NiIr2 in Pnma, point defect V_Ir^× (site 2 of 2), supercell size: 24 atoms, chemical potential limit: Ir-rich
functional: vdW-DF3-opt2
remark: doubtful: it includes the strain energy of another functional's geometry
ΔEf: 1.52 eV

Rh2SrP2 in P3221, point defect Rh_i^×, 30-atom simulation cell, with respect to the elemental phases
functional: DFT-r2SCAN
ΔEf: 1.30 eV

RuPtNi2Al4 in P4mm, neutral Ru vacancy, 32-atom cell, from the pure elements
functional: PET-OMat-S (machine-learned potential)
ΔEf: 1.81 eV

TaZrC2 in P3m1, point defect V_Zr^× (site 3 of 3), 36-atom simulation cell, with respect to the elemental phases
functional: vdW-DF-cx
remark: doubtful: it includes the strain energy of another functional's geometry
ΔEf: 8.17 eV

InMg7 in C2/m, point defect N_i^×, supercell size: 32 atoms, chemical potential limit: Mg-rich
functional: DFT-PBEsol
ΔEf: -0.69 eV

Y2PtCu4Ga3 in P-4m2, neutral Ga-on-Y antisite, 30-atom cell, from the pure elements
functional: r2SCAN+SOC
remark: doubtful: it includes the strain energy of another functional's geometry
ΔEf: 3.13 eV

GeSi11 in Fmm2, neutral Si vacancy (site 8 of 8), 36-atom cell, Ge-rich
functional: DFT-r2SCAN
ΔEf: 3.78 eV

Ta4CN in C2/m, point defect N_i^×, 36-atom simulation cell, with respect to the elemental phases
functional: r2SCAN+D3(BJ)-ATM
remark: doubtful: it includes the strain energy of another functional's geometry
ΔEf: -1.30 eV

Mo5Nb2Ta in I4/mmm, point defect V_Mo^× (next to 2 Mo, 4 Nb and 2 Ta), 32-atom simulation cell, with respect to the elemental phases
functional: DFT-PBEsol
ΔEf: 3.47 eV

AlHf4C2Se in P-6m2, point defect Se_C^×, 32-atom simulation cell, with respect to the elemental phases
functional: DFT-PBEsol
ΔEf: 2.10 eV

ZrMoCN in P3, neutral Mo vacancy (6-fold site), 36-atom cell, from the pure elements
functional: DFT-PBEsol
ΔEf: 2.63 eV

ZnPo in F-43m, point defect V_Po^×, supercell size: 32 atoms, chemical potential limit: Zn-rich
functional: r2SCAN+rVV10
remark: doubtful
ΔEf: 2.43 eV

Sr3Ta4O12 in Im-3, neutral O interstitial, 38-atom cell, from the pure elements
functional: MACE-MPA-0 (machine-learned potential)
ΔEf: -2.47 eV

Zn2PdPt5 in Pbam, point defect V_Pt^× (site 2 of 3), 32-atom simulation cell, with respect to the elemental phases
functional: DFT-r2SCAN
ΔEf: 1.36 eV

Si7C3 in I-4m2, point defect V_Si^× (site 2 of 4), supercell size: 50 atoms, chemical potential limit: C-rich
functional: PET-OMat-S (machine-learned potential)
ΔEf: -2.80 eV

HgCd2Mg3Te6 in Cm, point defect V_Te^× (site 6 of 6), 36-atom simulation cell, with respect to the elemental phases
functional: N12
ΔEf: 3.01 eV

S in P212121, point defect V_S^× (site 2 of 4), 32-atom simulation cell, with respect to the elemental phases
functional: r2SCAN+D3(BJ)
ΔEf: 0.17 eV

V2SiN2S2 in P-6m2, point defect Vac_S^×, 28-atom simulation cell, with respect to the elemental phases
functional: PET-OMat-S (machine-learned potential)
ΔEf: 2.06 eV

SrScPd2Al in I-4m2, neutral Sr interstitial, 25-atom cell, from the pure elements
functional: DFT-r2SCAN
ΔEf: 3.65 eV

PtPdRb2O4 in Pm, point defect V_Pt^×, 32-atom simulation cell, with respect to the elemental phases
functional: DFT-r2SCAN
ΔEf: 3.72 eV

Ti3Ru2Cu in P4/mmm, neutral Ti-on-Cu antisite, 24-atom cell, from the pure elements
functional: r2SCAN+SOC
remark: doubtful: it includes the strain energy of another functional's geometry
ΔEf: 0.79 eV

Ru2LaBaGe2 in P4mm, point defect V_Ge^× (site 1 of 2), 24-atom simulation cell, with respect to the elemental phases
functional: DFT-PBEsol
ΔEf: 3.46 eV

NiPo in P63/mmc, point defect V_Po^×, supercell size: 32 atoms, chemical potential limit: Ni-rich
functional: DFT-HSE06
remark: doubtful: it includes the strain energy of another functional's geometry
ΔEf: 1.47 eV

YMg4Sr3 in P4/mmm, point defect Sr_Y^×, 32-atom simulation cell, with respect to the elemental phases
functional: DFT (LDA)
remark: doubtful: it includes the strain energy of another functional's geometry
ΔEf: -0.28 eV